Computed values

With transition-state theory on r2SCAN+rVV10, we obtain for the reaction O-H* + Ru(tmm)(CO)3 → O-Ru(CO)3(tmm·H)* (Ru(tmm)(CO)3 = tricarbonyl(trimethylenemethane)ruthenium) at a full inhibitor layer of (dimethylamino)trimethylsilane (bound by SiMe3(NMe2) + H* → SiC3H9* + C2H7N; 3.3 per nm²), less one molecule per cell, on Si0.5Ge0.5(100) surface with each dimer's Si bearing OH and its Ge bearing H, on alternate sides of the dimer row (1.22 nm² cell, gas at 10 Pa) (remark: not checked against measurements; one random arrangement of the alloy; with estimated vibrations) an Arrhenius parameter Ea for the rate constant from the adsorbed state at 250 °C of 1.43 eV, a log10 A (s⁻¹), reaction from the adsorbed state, 250 °C of 12.0, a common logarithm of the forward reaction rate coefficient (per second, from the adsorbed state) at 250 °C of -1.7, a log10(k_−1/s⁻¹) for the reverse step at 250 °C of 3.7 and a log10 of the site-normalised forward rate (s⁻¹) at 250 °C, reverse step neglected of -10.7.
With transition-state theory on r2SCAN+rVV10, we obtain for the reaction Hf(MeCp)2Me(OMe) → Hf(MeCp)2(OMe)* + Me* (Hf(MeCp)2Me(OMe) = methoxo(methyl)bis(methylcyclopentadienyl)hafnium) at a full inhibitor layer of aniline (bound by aniline → C6H6N* + ½ H2; 2.7 per nm²), less one molecule per cell, on bare W(110) slab (1.48 nm² cell, gas at 10 Pa) (remark: not checked against measurements; a lower path may exist; an unconfirmed saddle; with estimated vibrations) an Arrhenius parameter Ea for the rate constant from the adsorbed state at 250 °C of 0.82 eV, a log10 A (s⁻¹), reaction from the adsorbed state, 250 °C of 9.7, a common logarithm of the forward reaction rate coefficient (per second, from the adsorbed state) at 250 °C of 1.8 and a log10 of the site-normalised forward rate (s⁻¹) at 250 °C, reverse step neglected of -2.1.
Calculations on the reaction O-H* + Ir(MeCp)(chd) → O-Ir(chd)* + MeCpH (Ir(MeCp)(chd) = (1,3-cyclohexadiene)(methylcyclopentadienyl)iridium) at a full inhibitor layer of (dimethylamino)trimethylsilane (bound by SiMe3(NMe2) + H* → SiC3H9* + C2H7N; 2.8 per nm²), less one molecule per cell, on a-SiO2 slab with 4.1 surface OH per nm² (1.45 nm² cell, gas at 10 Pa) with transition-state theory on r2SCAN+rVV10 (remark: not checked against measurements; one patch of a glass that a learned potential made; the slab has a lower form; with estimated vibrations) yield an Arrhenius parameter Ea for the rate constant from the adsorbed state at 250 °C of 1.85 eV, a log10 A (s⁻¹), reaction from the adsorbed state, 250 °C of 13.5, a common logarithm of the forward reaction rate coefficient (per second, from the adsorbed state) at 250 °C of -4.3, a log10(k_−1/s⁻¹) for the reverse step at 250 °C of 8.4 and a log10 γ (γ = reaction probability per collision) at 250 °C of -16.8.
Calculations on the reaction Mo(PhEt)2 → Mo(PhEt)* + PhEt (Mo(PhEt)2 = bis(ethylbenzene)molybdenum) on amorphous Al2O3 with a surface F density of 7.2 nm⁻² (2.22 nm² cell, gas at 10 Pa) with transition-state theory on rev-vdW-DF2//r2SCAN+rVV10 (remark: this method missed its lab check on sticking probabilities; a higher saddle may lie on the way; a lower path may exist; one patch of a glass that a learned potential made; the saddle covers only part of the step; the slab has a lower form) yield an Arrhenius parameter Ea for the rate constant from the adsorbed state at 250 °C of 2.24 eV, a common logarithm of the forward reaction rate coefficient (per second, from the adsorbed state) at 250 °C of -7.9 and a log10(k_−1/s⁻¹) for the reverse step at 250 °C of 11.7.
With transition-state theory on optB88-vdW//r2SCAN+rVV10, we obtain for the reaction MoOCl4 → MoOCl3* + Cl* on Ru(0001)-(1×1)-H with H in fcc sites (1.01 nm² cell, gas at 10 Pa) (remark: r2SCAN+rVV10 missed its lab check on sticking probabilities; another reaction may be faster; crowded by its periodic images; the adsorbed molecule is an ion; the saddle may be that of another motion) an Arrhenius parameter Ea for the rate constant from the adsorbed state at 250 °C of 0.84 eV, a common logarithm of the forward reaction rate coefficient (per second, from the adsorbed state) at 250 °C of 4.5 and a log10 of the site-normalised forward rate (s⁻¹) at 250 °C, reverse step neglected of 0.7.
Calculations on the reaction O-H* + Ge2H6 → O-GeH3* + GeH4 on a-HfO2 slab with 6.7 surface OH per nm² (1.19 nm² cell, gas at 10 Pa) with transition-state theory on ωB97M-V//r2SCAN+rVV10 (remark: r2SCAN+rVV10 missed its lab check on sticking probabilities; a higher saddle may lie on the way; an approximate top, which may be no true saddle; one patch of a glass that a learned potential made) yield an Arrhenius parameter Ea for the rate constant from the adsorbed state at 250 °C of 1.05 eV, a common logarithm of the forward reaction rate coefficient (per second, from the adsorbed state) at 250 °C of 0.7, a log10(k_−1/s⁻¹) for the reverse step at 250 °C of 1.7 and a log10 γ (γ = reaction probability per collision) at 250 °C of -9.1.
Calculations on the reaction Ge-H* + AsH3 → Ge-AsH2* + H2 on dimerized Ge(100)-(2×1) surface saturated with one H atom per dimer atom (1.28 nm² cell, gas at 10 Pa) with transition-state theory on optB88-vdW//r2SCAN+rVV10 (remark: r2SCAN+rVV10 missed its lab check on sticking probabilities; a lower path may exist) yield an Arrhenius parameter Ea for the rate constant from the adsorbed state at 250 °C of 1.58 eV, a common logarithm of the forward reaction rate coefficient (per second, from the adsorbed state) at 250 °C of -3.0, a log10(k_−1/s⁻¹) for the reverse step at 250 °C of -8.5 and a log10 γ (γ = reaction probability per collision) at 250 °C of -16.0.
With transition-state theory on r2SCAN+rVV10, we obtain for the reaction [C5H8N]* + Ru(tmm)(CO)3 → [C5H8N]Ru(tmm)(CO)2* + CO (Ru(tmm)(CO)3 = tricarbonyl(trimethylenemethane)ruthenium) at a full inhibitor layer of pentanenitrile (bound by BuCN → C5H8N* + ½ H2; 2.8 per nm²), less one molecule per cell, on clean (100) surface of TiN (1.78 nm² cell, gas at 10 Pa) (remark: not checked against measurements; a higher saddle may lie on the way; an unconfirmed saddle; with estimated vibrations) an Arrhenius parameter Ea for the rate constant from the adsorbed state at 250 °C of 2.45 eV, a log10 A (s⁻¹), reaction from the adsorbed state, 250 °C of 13.1, a common logarithm of the forward reaction rate coefficient (per second, from the adsorbed state) at 250 °C of -10.6, a log10(k_−1/s⁻¹) for the reverse step at 250 °C of 9.1 and a log10 γ (γ = reaction probability per collision) at 250 °C of -16.8.